- the reaction Ir(CH2CHCH2)(CH2CHCH)* → Ir(CH2CHCH2)* + CH2CHCH* on Ir(111): rev-vdW-DF2 length of the breaking Ir-C bond in the transition state 2.75 Å, abs(ν_imag) at the TS, rigid slab 161 1/cm, net charge on the adsorbate at the saddle point (Bader partitioning) -0.08 e, zero-point vibrational energy correction to the forward reaction barrier -0.03 eV